Calculated properties

optPBE-vdW gives a neutral Ru vacancy in LaYRu4 (F-43m) (24-atom cell, from the pure elements) (remark: doubtful: it includes the strain energy of another functional's geometry) an E_f of 1.21 eV.
DFT (LDA) gives TiAu4 (C2/m) a density of states within about 0.4 eV of the Fermi energy of 0.724 states/eV per atom.
hybrid DFT (HSE06) gives Ag11AuSn4 (#6) (close dopant pair) (remark: doubtful) a density of states within about 0.4 eV of the Fermi energy of 0.249 states/eV per atom.
DFT (r2SCAN) predicts that a neutral U antisite on the W site in U2W (#139) (supercell of 27 atoms, under tungsten-rich conditions) has an E_f of -0.43 eV.
MACE-MPA-0 (machine-learned potential) predicts that a Ta-for-Ga substitution in B2 CoGa (1 of 16 replaced) has a ΔE_sub of -0.11 eV.
rVV10 predicts that a Ta-for-Cr substitution in CrF5 (#57) (1 of 4 replaced) has a ΔE_sub of -5.85 eV.
DFT (r2SCAN) predicts that a neutral Y antisite on the Sn site in YAl4Sn (#216) (periodic cell with 48 atoms) has an average nearest-neighbor outward relaxation at the defect site of 0.007 Å and a largest displacement magnitude among host-lattice atoms of 0.080 Å.
PET-OMat-S (machine-learned potential) gives Au3TaSe2S2 (#35) a bulk modulus B0 of 31 GPa.
DFT (LDA) gives a Sr-for-Ba substitution (next to 2 Ag and 10 Ga) in Ba2AgGa3 (#69) (1 of 8 replaced) a density of states within about 0.4 eV of the Fermi energy of 0.695 states/eV per atom.
hybrid DFT (HSE06) gives the (001) surface of Sc3Ir2Ga4 (C2/m) (13.9 Å film) (remark: doubtful: it includes the strain energy of another functional's geometry) a surface energy per unit area of 1.48 J/m^2.
hybrid DFT (HSE06) gives a neutral Pd antisite on the Pt site (site 1 of 2) in Ba6Pt2PdAu (#146) (30-atom host supercell, chemical potentials taken from the elemental phases) (remark: doubtful: it includes the strain energy of another functional's geometry) an E_f of 0.49 eV.
hybrid DFT (HSE06) predicts that the (010) surface of BaLaAgS3 (P21/m) (4.2 Å film) has an average nearest-neighbor distance ⟨dNN⟩ of 2.616 Å, a geometric slab thickness excluding atomic radii of 3.538 Å and a shortest interatomic distance d_min of 2.387 Å.
DFT (r2SCAN) predicts that HfTaVSi6 (#3) has a density of states within about 0.4 eV of the Fermi energy of 0.273 states/eV per atom.
DFT (LDA) predicts that the (010) surface of Hf5Ga (Cmmm) (19.6 Å film) has a density of states within about 0.2 eV of the Fermi energy of 1.334 states/eV per atom.
rVV10 gives a Pb-for-As substitution (4-fold site) in La2Rh4NiAs3 (#21) (1 of 9 replaced) (remark: doubtful: it includes the strain energy of another functional's geometry) a ΔE_sub of 1.70 eV.
DFT (r2SCAN) predicts that La2Sc2Ge2N (#139) has a lattice parameter a of 4.401 Å, a c lattice constant of 16.01 Å, a theoretical density of 5.644 g/cm³, an average nearest-neighbor distance ⟨dNN⟩ of 2.555 Å and a shortest interatomic distance d_min of 2.201 Å.
DFT-PBEsol gives the Sc2NiIn2Sn4(110) surface (#65) (d_slab = 12.4 Å) a work function Φ of 4.07 eV.
hybrid DFT (HSE06) predicts that F substituting for O (next to 3 Hf) in PbHfO3 (P-1) (1 in 18) has a ΔE_sub of 1.13 eV.
SOGGA11 predicts that a Co-for-Ru substitution in TiRu2Ni2Al3 (#38) (x_Co = 25%) has a density of states within about 0.4 eV of the Fermi energy of 0.533 states/eV per atom.
DFT (r2SCAN) predicts that a neutral Cr vacancy in Mo5Cr4 (#139) (periodic cell with 27 atoms) has an average nearest-neighbor outward relaxation at the defect site of 0.008 Å and a largest displacement magnitude among host-lattice atoms of 0.048 Å.
DFT (r2SCAN) predicts that Hg2SiS4 (#82) has a calculated width of the largest electronic gap close to EF of 1.558 eV and a calculated highest occupied to lowest unoccupied eigenvalue gap of 1.558 eV.
hybrid DFT (HSE06) predicts that a neutral Pb vacancy (site 1 of 3) in Pb3Sn3S4Se2 (#156) (36-atom host supercell, chemical potentials taken from the elemental phases) (remark: doubtful: it includes the strain energy of another functional's geometry) has an E_f of 1.34 eV.
DFT-PBEsol gives the Ta2Mo(100) surface (#12) (d_slab = 16.0 Å) a density of states within about 0.2 eV of the Fermi energy of 1.027 states/eV per atom.
DFT-PBEsol gives Zr2Nb2Pd (#139) an E_form of -0.31 eV per atom.